{"formula": "LuSc₃B₈", "sg": "P6/mmm, #191", "xc": "DFT-PBEsol", "bulk modulus B [GPa]": 196}